Computed values

Ru(dmbd) adsorbed on Ru(0001), dmbd: 2,3-dimethylbutadiene by rev-vdW-DF2 (remark: this method missed its lab check) -> formation energy (against Ru(s), CH4(g) and H2(g)) 4.76 eV
interstitial O2 in low-density a-InGaZnO4 (5.24 g/cm³), at a site beside a void where it rests at charge 0 as a triplet O2 molecule, with O bonded to no metal, and O bonded to no metal, Fermi level at the conduction band minimum, against O2 gas by HSE06 (relaxed in HSE06) (remark: a learned potential made the glass; not checked against measurements, and a related check on crystals missed; without dispersion; one site in one model) -> formation energy (charge 0) 0.02 eV, formation energy (charge -1) -0.28 eV, formation energy (charge -2) -0.67 eV
Mo(110) with adsorbed Mo(PF2)2(PF3)3 by rev-vdW-DF2 (remark: this method missed its lab check; a bond is so stretched that an adsorbate may be little more than its pieces; some starts fell apart, so it may be short-lived) -> formation energy (against Mo(s), HF(g), PH3(g) and H2(g)) -12.31 eV
IrO(hfac) adsorbed on Ir(111), hfac: hexafluoroacetylacetonate by rev-vdW-DF2 (remark: this method missed its lab check) -> formation energy (against Ir(s), H2O(g), CH4(g), HF(g) and H2(g)) 10.40 eV